Calculated properties

With r2SCAN+D3(BJ), we obtain for a vanadium atom occupying a silver lattice site in wurtz-stannite Ag2CdGeS4 (1 of 8 replaced) a total spin magnetic moment of the cell of 3.926 μ_B and a highest spin magnetic moment among all atomic sites of 2.607 μ_B.